First-principles data

Crystal; Case; Functional; Remark; Result
a-Si3N4; reaction Si-N + HF → Si-F + H-N of one molecule with one Si-N bond, at one 1.63 Å bond picked for a low transition state, with the attacked Si bonded to 4 N, and the leaving N to 2 Si at an angle of 113° to the bond; r2SCAN+rVV10; "a learned potential made the glass; the molecule splits at another bond first; the attacked bond doesn't fully break"; reaction-energy zero-point correction ΔZPE (free gas and pristine glass as reference) 0.14 eV
Si(001)-2×1 surface with a single subsurface P atom beneath the reactive site, otherwise clean; "reaction GeH3* → GeH2* + H* (decomposition of an adsorbed fragment; the group's H moves to a surface Si atom that is three or more bonds from its site, and its Ge atom bonds to a surface Si atom that is two bonds from its site) at the two atoms of one dimer (Si-GeH3 and Si-H), 2.36 nm² cell"; r2SCAN+rVV10; a bare dimer is flat rather than buckled in some state; zero-point vibrational energy (ZPVE) correction to the reaction energy 0.02 eV
a-Al2SiO5; reaction Si-O + HF → Si-F + H-O of one molecule with one Si-O bond, at one 1.72 Å bond picked for a low transition state, with the attacked Si bonded to 5 O, and the leaving O to 1 Si and 2 Al at angles of 98° and 132° to the bond; r2SCAN+rVV10; "a learned potential made the glass; the molecule splits at another bond first"; reaction-energy zero-point correction ΔZPE (free gas and pristine glass as reference) 0.13 eV
clean Si(001)-(2×1) under +1.5% biaxial strain; reaction As (adatom) + Si (top layer) → As (top layer) + Si (adatom) (an adatom's exchange into the top layer), 2.44 nm² cell; r2SCAN+rVV10; "a bare dimer is flat rather than buckled in some state; on this stretched face a flat dimer may be lower"; zero-point vibrational energy (ZPVE) correction to the reaction energy 0.01 eV
adsorbate-free GaN(10-10); "reaction Zn(C2H5)2(g) → ZnC2H5* + C2H5* (dissociative adsorption; ZnC2H5 goes to the N atom and C2H5 to the Ga atom) at two top atoms that surface each other across a trough (bare Ga and bare N), 1.32 nm² cell"; r2SCAN+rVV10; -; change in zero-point energy from the separated reactants to the product 0.02 eV
Si(100)-(2×1), with one H on each dimer atom; "etch step (*Si)SiCl3 + Cl2(g) → *SiCl + SiCl4(g) (Cl2 breaking the last Si-Si back bond; once the site has reacted with 2 HCl), 1.18 nm² cell"; r2SCAN+rVV10; "a ligand bridges two atoms, which the equation doesn't show; other bonds change too"; ZPE correction to the reaction energy (separated reactants → separated products) 0.01 eV
otherwise unpassivated Ge(001)-(2×1); "reaction SiH2Cl* → SiH2* + Cl* (decomposition of an adsorbed fragment; the group's Cl moves to a surface Ge atom that is three or more bonds from its site, and its Si atom bonds to a surface Ge atom that is two bonds from its site) at the two atoms of one dimer (Ge-SiH2Cl and Ge-Cl), 2.56 nm² cell"; r2SCAN+rVV10; "a state with two lone dangling bonds may have a lower, spin-polarized form; other bonds change too"; zero-point vibrational energy (ZPVE) correction to the reaction energy -0.02 eV
clean Si(001) 2×1; "reaction C2H2(g) → C2H2* (addition to dangling bonds; one C atom bonds to each site) at neighbouring atoms of two dimers in one row (bare Ge and bare Ge), 2.36 nm² cell"; r2SCAN+rVV10; a state with two lone dangling bonds may have a lower, spin-polarized form; change in zero-point energy from the separated reactants to the product 0.13 eV
Si(001)-2×1 surface with a single subsurface Ga atom beneath the reactive site, otherwise clean; reaction Cl* + H* → HCl(g) (recombinative desorption) at neighbouring atoms of two dimers in one row (Si-Cl and Si-H), 2.36 nm² cell; r2SCAN+rVV10; -; ZPE(separated products) − ZPE(initial state) -0.08 eV
β-Ga2O3(010) slab with a fluorinated surface holding 11.6 F per nm²; ligand transfer F* + Al(C2H5)3 → C2H5* + AlF(C2H5)2, which hands C2H5 to a top Ga atom (originally bonded to 3 F and 2 O), 1.37 nm² cell; r2SCAN+rVV10; the surface is metastable, as it has a lower form; ZPE correction to the reaction energy (separated reactants → separated products) 0.05 eV
bare TiN film surface, (100) orientation; reaction RuO4 → RuO3* + O* (dissociative adsorption), 1.16 nm² cell; r2SCAN+rVV10; other bonds change too; change in zero-point energy from the separated reactants to the product 0.01 eV
AlN(0001), with three F for every four top Al atoms; etch step *AlF2 + HCl(g) → *AlF2-Cl + H (on 1 N) (HCl splitting its H-Cl bond), 1.00 nm² cell; r2SCAN+rVV10; "other bonds change too; the polar slab has an unscreened field; the product isn't quite the equation's"; ΔE_ZPE for the reaction, from isolated reactants to product 0.17 eV
bare Pd(111); etch step CCl4(g) → CCl3 (on 2 Pd) + Cl (on 3 Pd), where the CCl3 is held only through its Cl, with no bond from its C to the surface (CCl4 breaking its C-Cl bond), 1.05 nm² cell; r2SCAN+rVV10; "a far lower form of the product probably exists; r2SCAN+rVV10's magnetism here may be an artefact"; ΔE_ZPE for the reaction, from isolated reactants to product -0.02 eV
amorphous SiBCN (hydrogen content 8 at.%, cell composition Si28B24N54C8H10); reaction Si-C + NH3 → Si-NH2 + H-C of one molecule with one Si-C bond, at one 1.88 Å bond picked as typical, with the attacked Si bonded to 3 N and 1 C, and the leaving C to 1 B and 3 Si at angles of 77°, 99° and 115° to the bond; r2SCAN+rVV10; "the glass is a bond-switching model; this glass's gap and easiest reactions may be those of defects; counted from a lower form of the glass"; reaction-energy zero-point correction ΔZPE (free gas and pristine glass as reference) 0.10 eV
clean Si(001) 2×1; reaction S (adatom) + Si (top layer) → S (top layer) + Si (adatom) (an adatom's exchange into the top layer), 2.36 nm² cell; r2SCAN+rVV10; a bare dimer is flat rather than buckled in some state; zero-point vibrational energy (ZPVE) correction to the reaction energy -0.04 eV
a-La2O3; reaction La-O + HF → La-F + H-O of one molecule with one La-O bond, at one 2.48 Å bond picked as typical, with the attacked La bonded to 7 O, and the leaving O to 4 La at angles of 93°, 98° and 103° to the bond; r2SCAN+rVV10; "a learned potential made the glass; other bonds change too; the molecule falls apart with no barrier; the attacked bond doesn't fully break"; reaction-energy zero-point correction ΔZPE (free gas and pristine glass as reference) 0.13 eV